Compound  System  Theory  Remark  Initial-state ΔBE(Sn 3d) vs. defect-free crystal (single atom at r = 2.1 Å from defect center) [eV]  Initial-state ΔBE(Sn 3d) vs. defect-free crystal (single atom at r = 2.2 Å from defect center) [eV]  Initial-state ΔBE(Sn 3d) vs. defect-free crystal (single atom at r = 2.6 Å from defect center) [eV]  Sn 3d binding energy shift from the defect-free crystal in the initial-state approximation, for one atom 3.5 Å from the defect centre (lower value of 2 site types at this distance) [eV]  Initial-state Sn 3d core-level binding energy shift relative to the pristine crystal for an atom 3.5 Å from the defect center (higher value of 2 inequivalent site types at that distance) [eV]  Initial-state ΔBE(Sn 3d) vs. defect-free crystal (single atom at r = 3.6 Å from defect center) [eV]
romarchite (tin monoxide)  complex of an interstitial hydrogen atom and fluorine substituting for oxygen, charge +2  r²SCAN  such values missed their lab check, which had only other elements  0.67  0.61  0.54  0.28  0.51  0.42